Computed values

[r2SCAN-D4/SMD//B3LYP-D4] neutral Ge–O bond hydrolysis in GeH2(SiH3)–OH (SiGe cluster model) in water, microsolvated by 3 additional waters, in pure water, associative channel (remark: this method missed its lab check; the change with temperature is unreliable): decadic logarithm of the Eyring–Polanyi rate per bond in s⁻¹ at 80 °C in neat water = -1.8, decadic logarithm of the Eyring–Polanyi rate per bond in s⁻¹ at 160 °C in neat water = -0.5
[r2SCAN ΔSCF on r2SCAN+rVV10 geometries] (0001)-oriented hexagonal La2O3 with a hydroxylated surface carrying 10.0 OH sites per nm², surface O atom (bonded to 2 La, and to Zr of the adsorbate; 0.1 Å below the adsorbate-free surface's top heavy atom; one of 2 alike) beside the adsorbed product of the step O-H* + O-Zr(NMe2)3* → (O)2Zr(NMe2)2* + HNMe2 (earlier: Zr(NMe2)4 binds at O-H and loses NMe2 as HNMe2), 0.83 nm⁻² coverage (remark: its lab check passed, but had no case like this; one of several forms of this termination; the surface is metastable, as it has a lower form; the product may have lower forms; a little less sure, as it converged slowly): binding energy E_b of the oxygen 1s level with respect to the vacuum level of the surface without adsorbates (calibrated to one measured line) = 532.45 eV
[DD-PBE0 on HSE06 geometries] sapphire (Al2O3), Mg-Ga pair (Mg_{Al}–Ga_{Al}), charge +1, spin 1, about C1 symmetry, nucleus: Al with 6 O at 1.82 to 1.99 Å, 6.59 Å from the atom with the most spin: ²⁷Al quadrupolar coupling constant = -2.56 MHz, net spin within the atom's Voronoi cell = -0.009 electrons
[RPBE] alpha-Ge, Si-Bi pair (Si_{Ge}–Bi_{Ge}), at the experimental lattice parameters, charge state +1, C_3v symmetry: ⟨d(Si–Ge)⟩ (defect Si, 3 neighbors, 64-site cell, 1 k-point) = 2.383 Å
[r2SCAN+rVV10 with HSE06 band edges] ordered InAs0.25P0.75 (P-43m, No. 215), interstitial Fe atom, ordered phase of the alloy (remark: a lower state may be missing; unreliable, as a larger cell changes the relaxation energy greatly): reorganisation energy λ for electron capture by a centre of charge +2 = 0.24 eV, average phonon energy for electron capture in charge state +2 = 15 meV
[DFT (LDA)] Sr-substituted polar orthorhombic ZrO2 with Sr on 3.12% of cation sites, having compensating vacancies on 1.56% and uncompensated vacancies on 3.12% of its O sites, fully relaxed, single Zr31SrO61 SQS (remark: not checked against measurements): mean static k value at fixed strain = 26.2, mean optical dielectric constant = 5.96, static dielectric constant along the long a axis at fixed strain = 21.8, ε_22^S (static) = 26.6, static dielectric constant along the polar c axis at fixed strain = 30.2
[r2SCAN+rVV10] isolated In adatom on Cu(111) at an A step (square microfacet): d_NN(Cu) at the step foot = 2.64 Å, QTAIM charge at the foot of the step = 0.34 e, Hirshfeld local magnetic moment magnitude at the bottom of the step = 0.00 Bohr magnetons
[ωB97X-D3(BJ)] transition state of the gas-phase silylation MnCp2 + SiH4 → Mn(SiH3)Cp + CpH, sextet path: r_H–C (forming bond) = 1.42 Å, H–C Mayer bond order (forming bond) = 0.40
[r2SCAN with half a core hole] amorphous In-Ga-Zn-O (In:Ga:Zn = 3:1:1), O atom (neighbours In at 2.04 Å (which has 4 O), In at 2.05 Å (6 O), In at 2.10 Å (5 O)), defect-free, melt-quenched sample 6, broadened by 1 eV, energy scale aligned to the experimental peak of ZnO (remark: such values missed their lab check; a learned potential made the glass): oxygen K-edge photoabsorption onset (defined by σ reaching 0.25 Mb) = 531.68 eV, centroid energy of the O K-edge absorption spectrum between 528 and 548 eV = 538.46 eV, energy of the 1st of 3 peaks in the oxygen K-edge X-ray absorption spectrum = 533.8 eV, energy position of oxygen K-edge XANES peak 2 of 3 = 538.3 eV, energy of the 3rd of 3 peaks in the O K-edge XAS spectrum = 546.8 eV
[PBEsol on r2SCAN geometries] interstitial Al in amorphous Hf2Si2O5N2, +3 charge state, Fermi level at the middle of the gap, averaged over supercells using the most stable site in each (remark: not checked against measurements; a learned potential made the glass): heat of solution relative to bulk Al = -1.84 eV, E_sol vs. isolated Al atom = -5.64 eV
[DFT-r2SCAN] amorphous In-Ga-Zn oxide (In:Ga:Zn = 1:2:1), O atom (bonded to 2 In and 1 Ga; to 3 In and 1 Ga without the defect; 3.09 Å from the defect) at an O vacancy with one H 3.9 Å away (charge -1; as H on metal; the missing O was bonded to 1 In and 2 Ga; the metals nearest to the vacant site are In at 1.4 Å, Ga at 1.7 Å, Zn at 2.2 Å, Ga at 2.8 Å and Zn at 3.6 Å) (remark: not checked against measurements; a learned potential made the glass; metals trap two of the electrons, and in HSE06 such forms are almost never as stable as charge +1; without the cell's charged background, about 0.2 eV higher per unit of positive charge; with the core hole its sign may differ): initial-state contribution to the O 1s binding energy shift from the average over O atoms in the defect-free film = -0.34 eV, initial-state O 1s core-level shift (CLS) from the same atom's binding energy in the pristine structure = -0.12 eV
[DFT-r2SCAN] amorphous In-Ga-Zn-O (In:Ga:Zn = 5:1:6), O atom (bonded to 1 In, 1 Ga and 2 Zn; to 1 In, 1 Ga and 1 Zn without the defect; 3.66 Å from the defect) at an O vacancy holding one H (charge +1; as H on metal; the missing O was bonded to 2 In and 2 Zn; nearest metals Zn at 2.0 Å, In at 2.1 Å, In at 2.1 Å, Ga at 3.7 Å and Ga at 3.7 Å) (remark: such values missed their lab check; a learned potential made the glass; includes a lasting rearrangement of the glass): oxygen-17 quadrupolar coupling C_Q = 2.65 MHz, EFG tensor asymmetry = 0.82